| Formula | Symmetry | Case | Method | Remark | Result |
|---|---|---|---|---|---|
| CH2NH2 on the (111) surface of platinum | - | - | r2SCAN+rVV10//rev-vdW-DF2 | the same calculation in rev-vdW-DF2 missed its lab check | formation energy (against CH4(g), NH3(g) and H2(g)) -0.10 eV |
| β-phase Ga2O3 (010) facet with a hydroxyl layer of 5.8 terminally bound and 5.8 bridge-bonded OH per nm² | - | Ga atom (in CH4GaO; bonded to O and C, and to 2 O of the surface) of the adsorbed product of the step O-GaMe2* + H2O → O-GaMe(OH)* + CH4 (earlier: GaMe3 binds at O-H and loses Me as CH4), coverage 0.73 per nm² | r2SCAN ΔSCF on r2SCAN+rVV10 geometries | its lab check passed, but had no case like this; the product may have lower forms | core-level Ga 2p3/2 binding-energy shift (relative to the substrate's own line) 0.49 eV; initial-state part of the Ga 2p3/2 shift (relative to the substrate's own line) 0.42 eV; final-state (screening) part of the Ga 2p3/2 shift (relative to the substrate's own line) 0.07 eV |
| splitting of chemisorbed HCl into chlorine and hydrogen adatoms on Ir(111) pre-covered by chlorine at 7.8 atoms/nm² | - | 1.03 nm² cell | harmonic transition-state theory on rev-vdW-DF2 | this method missed its lab check on clean surfaces' barriers; the search may have missed a lower arrangement of the layer | log10 of the forward rate constant in s⁻¹ (200 °C) 5.8; log10 of the forward rate constant in s⁻¹ (300 °C) 6.8; log10 of the forward rate constant in s⁻¹ (400 °C) 7.5; log10 of the backward rate constant in s⁻¹ (300 °C, per site at unit coverages) 8.4; log10 of the reaction probability per collision from the gas (300 °C, if the layer doesn't block it) -5.8 |
| sapphire (Al2O3) | - | Cu interstitial next to N replacing O, charge +1, spin 1/2, about C1 symmetry, nucleus: O with 4 Al at 1.89 to 2.12 Å and 1 Cu at 2.04 Å, 2.04 Å from the atom with the most spin | PBEsol on HSE06 geometries | - | isotropic ¹⁷O hyperfine coupling a -13.7 MHz; axial ¹⁷O hyperfine coupling b (A∥ = a + 2b) -7.87 MHz; quadrupole coupling eQVzz/h of ¹⁷O 2.04 MHz; net spin on the atom (in its Voronoi cell) 0.042 electrons |
| gas-phase dissociative electron attachment e⁻ + ScCp2Br → ScCpBr⁻ + Cp | - | - | PBE0-D3(BJ)//ωB97X-D3(BJ) | not checked against measurements; a ground state's spin is unsure | thermochemical threshold energy at 0 K 3.43 eV |
| SiI2N(C(CH3)(NCH(CH3)2))(CH(CH3)2)(a) → iPr-amd(a) + SiI2(a) over NiSi(010) (Ni/Si-terminated, axes b < a < c) | - | iPr-amd: N,N'-diisopropylacetamidinate | rev-vdW-DF2 | not checked against measurements | reaction energy (each species adsorbed separately) -1.20 eV |
| Pca2₁ ZrO2 with 12.5% Pr on cation sites, compensated by vacancies on 3.12% of O sites | - | stress-free, one quasi-random Zr28Pr4O62 cell | HSE06 | not checked against measurements; the polar phase is strongly distorted | Hill bulk modulus 182 GPa; Hill shear modulus 82 GPa |
| layered hexagonal (held flat) AlN with Zr on 6.25% of the cation sites and compensating vacancies on 2.08% of the cation sites | - | clamped to the wurtzite phase's (0001) plane at +3% biaxial strain, one quasi-random Al44Zr3N48 cell | HSE06 on r2SCAN+rVV10 geometries | not checked against measurements | energy relative to the wurtzite film 138.9 meV per formula unit |
| monoclinic Hf0.75Zr0.25O2 (P21/c) alloyed with Si at 6.25% of the metal sites | - | stress-free, one quasi-random Hf23Zr7Si2O64 cell | r2SCAN+rVV10 | - | effective coordination number of O 3.1; mean bond length of O 2.074 Å |
| Ir_5 on clean monoclinic ZrO2(-111) | - | lowest heaped or upright form | r2SCAN+rVV10 | - | shortest Ir-Ir distance within the cluster 2.45 Å; shortest distance to a surface O atom 1.99 Å; net Bader charge on the cluster 0.01 e; net Hirshfeld spin moment on the cluster 2.8 μB; adhesion energy against the free cluster frozen in this shape (positive if bound) 8.16 eV |
| amorphous In-Ga-Zn oxide (In:Ga:Zn = 2:3:1) | - | O atom (bonded to 3 In and 1 Zn; 3.06 Å from the defect) at an O vacancy (charge 0; the missing O was bonded to 2 In and 2 Ga; nearest metals Ga at 1.6 Å, In at 1.8 Å, In at 2.5 Å, Ga at 2.8 Å and Zn at 2.9 Å) | r2SCAN | such values missed their lab check; a learned potential made the glass | quadrupole coupling C_Q of ¹⁷O 2.94 MHz; field-gradient asymmetry η 0.89 |
| amorphous phase of In-Ga-Zn-O with 4:1:1 cation stoichiometry | - | O atom (bonded to 1 In and 2 Ga; to 2 In and 2 Ga without the defect; 3.17 Å from the defect) at interstitial H (charge -1; as H on metal; nearest metals In at 1.8 Å, Zn at 2.0 Å, In at 2.6 Å, Ga at 3.0 Å and Ga at 3.2 Å) | LAK on r2SCAN geometries | such values missed their lab check; a learned potential made the glass; usually not the lowest form at this charge | quadrupole coupling C_Q of ¹⁷O 4.36 MHz |
| MgZnSe2 | P-4m2 | Cd on Zn's site, an ordered alloy, with the pure elements as reservoirs | HSE06 | not checked against measurements | formation energy with Fermi level in mid gap 0.32 eV; most stable charge with Fermi level in mid gap 0.00 e; formation energy with Fermi level at valence band top (charge 0) 0.32 eV |
| initially pristine α-MoO3(010) with HCl adsorbed at 10.8 nm⁻² | - | 1.29 nm² cell | r2SCAN+rVV10 | a rebuilt layer, which a real surface needn't reach; the slab may be too thin | highest occupied level of the slab's upper half (relative to vacuum) -7.90 eV; lowest unoccupied level of the slab's upper half (relative to vacuum) -6.49 eV |
| amorphous In-Ga oxide (In:Ga = 3:1) | - | nearest metal to an H on metal at an O vacancy holding one H (charge +1) | r2SCAN | such values missed their lab check; a learned potential made the glass; some sites aren't minima in HSE06; some sites include a lasting rearrangement of the glass | size of the quadrupole coupling C_Q of ⁷¹Ga (mean over 10 sites where that is Ga) 15.7 MHz; size of the quadrupole coupling C_Q of ⁷¹Ga (lowest of 10 sites where that is Ga) 7.8 MHz; size of the quadrupole coupling C_Q of ⁷¹Ga (highest of 10 sites where that is Ga) 21.8 MHz; scatter (1σ) of the size of the quadrupole coupling C_Q of ⁷¹Ga (over 10 sites where that is Ga) 4.3 MHz; size of the quadrupole coupling C_Q of ⁷¹Ga (mean over the 7 sites where it's bonded to 3 O and 1 H) 15.9 MHz; size of the quadrupole coupling C_Q of ⁷¹Ga (mean over the 3 sites where it's bonded to 4 O and 1 H) 15.3 MHz |
| gaseous Co(vtms)(CO)(NO)⁺ | - | doublet, rearranged, cation of: carbonyl(nitrosyl)(vinyltrimethylsilane)cobalt | ωB97X-D3(BJ) | - | shortest Co-C distance 1.931 Å; Co-N distance 1.784 Å |
| homogeneous gas-phase protolytic reaction between GeH2(NH2)2 and NH3 producing GeH(NH2)3 and H2 | - | - | ωB97X-D3(BJ) | - | activation entropy at 298 K and 1 bar (from separated reactants, singlet path) -161.3 J/(mol K); zero-point contribution to the activation enthalpy (from separated reactants, singlet path) -2.9 kJ/mol |
| amorphous gallium zinc oxide with an atomic Ga:Zn ratio of 2:1 | - | H atom (neighbours Zn at 1.76 Å (which has 3 O), Ga at 1.80 Å (3 O); nearest O at 2.64 and 2.67 Å) at an O vacancy holding one H (charge 0; as H on metal; the missing O was bonded to 2 Ga and 1 Zn; nearest metals Ga at 1.8 Å, Zn at 2.0 Å, Ga at 2.4 Å, Ga at 2.6 Å and Zn at 3.2 Å) | HSE06 on r2SCAN geometries | a learned potential made the glass; it may ionize in a larger cell; this form is never the stable one in HSE06 | net s spin on the atom (in its PAW sphere) 0.024 electrons |
| gas-phase abstraction Sc(MeCp)3 + CH3 → Sc(cyclo[C(CH2)CHCHCHCH])(MeCp)2 + CH4 | - | - | ωB97X-D3(BJ) | - | C-H distance (reacting bond in the first reactant) 1.10 Å; C-H Mayer bond order (reacting bond in the first reactant) 0.96; Hirshfeld charge on the Sc in the first reactant 0.42 e; Hirshfeld charge on the C at the reaction site in the first reactant -0.11 e |
| amorphous In-Ga-Zn oxide (In:Ga:Zn = 2:1:2) | - | O atom (bonded to 2 In and 2 Zn at 2.03 to 2.18 Å), defect-free, quenched sample 5 | r2SCAN with semicore states | such values missed their lab check; a learned potential made the glass | quadrupole coupling C_Q of ¹⁷O -3.03 MHz |
| SiON wet-etch step in which H2PO4⁻ cleaves the Si-O bond of the model cluster Si(NH2)(OH)2-OSiH3 in water | - | 3 further explicit waters, etchant at 1 mol/L, associative path | ωB97M-V/SMD//B3LYP-D4 | this method missed its lab check; probably overstates the barrier, as another protonated group would leave first | Gibbs energy barrier at 25 °C (largest rise from the reactants or any minimum reached first) 74.3 kJ/mol; log10 of the Eyring rate per bond in s⁻¹ (25 °C, 1 mol/L of etchant) -0.2; log10 of the second-order Eyring rate constant per bond in L mol⁻¹ s⁻¹ (25 °C, dilute limit) 5.8 |
| an As dangling bond (backed by two Ga and one In) near the interface of Al2O3 on In0.5Ga0.5As(110) | - | 1.1 Å into the In0.5Ga0.5As from interface 2, the lower (110) face of In0.5Ga0.5As against Al2O3, total charge -1, reaction: As-H + H in a bond of the channel → bare As + H2 | HSE06 + transition-state theory with a kT/h prefactor | one path at one site in one model; the bonds that change differ from those named; the reactants have a lower arrangement; not checked against measurements | log10 of the zero-point-corrected forward rate per second (at 125 °C) 6.9; log10 of the zero-point-corrected forward rate per second (at 400 °C) 9.6 |
| MoI4* → MoI3* + I* on Cl-precovered, Si-terminated Mo3Si(110) (7.4 Cl/nm²) | - | 1.35 nm² cell | harmonic transition-state theory on RPBE//rev-vdW-DF2 | the layer rearranges into a higher form than its reference, and a lower one may exist; may be too fast, as any rise to the separated fragments isn't counted; the reactant is unbound in this method, so this means little | log10 of the forward rate constant in s⁻¹ (200 °C) 9.3; log10 of the forward rate constant in s⁻¹ (300 °C) 9.9; log10 of the forward rate constant in s⁻¹ (400 °C) 10.2 |
| amorphous In-Ga-Zn oxide (In:Ga:Zn = 5:1:6) | - | O atom (bonded to 4 Zn; 3.21 Å from the defect) at an O vacancy holding one H (charge +1; as H on metal; the missing O was bonded to 2 In and 2 Zn; nearest metals Zn at 1.7 Å, In at 2.0 Å, In at 2.6 Å, Zn at 2.8 Å and Zn at 3.0 Å) | r2SCAN | such values missed their lab check; a learned potential made the glass | quadrupole coupling C_Q of ¹⁷O 2.63 MHz; field-gradient asymmetry η 0.60 |
| single Rh impurity atom in H-free SiOC glass with 9% C | - | charge +1, Fermi level at mid-gap, mean over cells' lowest sites | HSE06 on r2SCAN geometries | not checked against measurements; the glass is a bond-switching model | solution energy (against a free Rh atom) -1.65 eV |
| Ge (Fd-3m) with Zn on 1.56% of the Ge sites (6.8×10²⁰ cm⁻³) | - | periodic array of neutral dopants, at the undoped r2SCAN lattice, no spin-orbit coupling, conduction band edge taken at L | r2SCAN | not checked against measurements | shift on doping of the lowest level into which the conduction band edge splits 0.060 eV; spectral weight of the lowest level into which the conduction band edge splits 74 %; shift on doping of the second-lowest level into which the conduction band edge splits 0.263 eV; spectral weight of the second-lowest level into which the conduction band edge splits 15 % |
| an O vacancy near the interface of amorphous HfO2 on monolayer WSe2 | - | 6.3 Å into the amorphous HfO2 from interface 1, total charge 0, reaction: among the atoms of the O vacancy + H2, a step that breaks Hf-O, Hf-O, Hf-O and Hf-H and forms Hf-H and Hf-O | r2SCAN+rVV10 | one path at one site in one model; the start was held apart, and is no minimum; the H2 is bound to the site; the start differs between HSE06 and r2SCAN; not checked against measurements | reaction energy (final less initial state) -1.56 eV |
| 4H-SiC (P63mc) doped with beryllium to 1.3×10²¹ cm⁻³ (2.78% of the carbon sites) | - | periodic array of neutral dopants, site beside 4 Si (quasi-cubic), at the undoped r2SCAN lattice, site symmetry 3m, no spin-orbit coupling | LAK on r2SCAN geometries | not checked against measurements; another form is close in energy, and other methods may prefer it; the valence band edge is ill-defined | calculated mean energy of the majority-spin Be p level in the gap (above the valence band edge) 0.60 eV; calculated bottom of the majority-spin Be p level in the gap (above the valence band edge) 0.12 eV; calculated top of the majority-spin Be p level in the gap (above the valence band edge) 0.76 eV; filling of the majority-spin Be p level in the gap 100 %; share on Be of the majority-spin Be p level in the gap 28 % |
| gas-phase ion-pair formation e⁻ + SnMe3(NiPr2) → SnMe3⁻ + NiPr2⁺ (rearranged) + e⁻ | - | - | r2SCAN-D4//ωB97X-D3(BJ) | not checked against measurements | thermochemical threshold energy at 0 K 5.57 eV |
| a single W adatom on Fe(100) | - | - | r2SCAN+rVV10 | this method missed its lab check on metal adatoms | adsorption energy from the free atom (negative if bound) -5.259 eV |
| wurtzite AlN | - | N vacancy next to Zr replacing Al, charge 0, spin 1, about Cs symmetry, nucleus: Al with 3 N at 1.89 to 1.92 Å, 2.84 Å from the atom with the most spin | r2SCAN on HSE06 geometries | the isotropic part lacks core polarization | isotropic ²⁷Al hyperfine coupling a 67.6 MHz; axial ²⁷Al hyperfine coupling b (A∥ = a + 2b) 7.18 MHz |
| ZB GaAs | - | As vacancy next to Si replacing As, charge +1, spin 1/2, about Cs symmetry, nucleus: Ga with 4 As at 2.45 to 2.47 Å, 4.02 Å from the atom with the most spin, mean of 2 alike | PBEsol on HSE06 geometries | this charge is never the stable one | net spin on the atom (in its Voronoi cell) 0.015 electrons |